{"compound": "tetragonal Ga2BiSb", "space_group": "P-4m2", "method": "MS2", "remark": "doubtful: it includes the strain energy of another functional's geometry", "energy of mixing from GaSb and GaBi in the F-43m structure [meV/atom]": 9.215}